{"formula": "Mo", "sg": "Im-3m", "case": "interstitial-substitutional N-P pair (P on the Mo site), 108-site supercell, pair distance 2.84 Å, no shared host neighbors, N coordinated to 5 Mo", "xc": "RPBE on rescaled r²SCAN geometries", "remark": "not checked against measurements; the interaction reaches far, so further shells and periodic images may matter; may not be converged with the k-mesh", "binding energy (positive for attraction) [eV]": 0.087}
{"formula": "Ru", "sg": "P63/mmc", "case": "Si-F complex (substitutional Si and off-center substitutional F on two Ru sites), separated by 2.91 Å, their lattice sites by 2.71 Å, 1 host atom adjacent to both, 3 Ru around F, 96-site supercell", "xc": "RPBE on rescaled r²SCAN geometries", "remark": "the same calculation in r2SCAN missed its lab check on indium's pairs in Cu and Ag; may include binding to the vacancy beside F; the interaction reaches far, so further shells and periodic images may matter", "binding energy (positive for attraction) [eV]": 0.307}